CaCuO2 (space group P4/mmm) (gap: HSE06, wavelength: 332, period: 91, width: 27, height: 136) was studied in Meep, on r2SCAN+U with the gap of HSE06, where its WGP extinction ratio at 332 nm equals 19.8 dB and its pass-axis transmittance of the wire grid at 332 nm equals 70 %.